formula & symmetry & functional & calculated widest band gap in the vicinity of the Fermi level [eV] & calculated HOMO-LUMO gap [eV] \\
\hline
orthorhombic GeSiCSn & No. 24 & LDA & 0.342 & 0.342 \\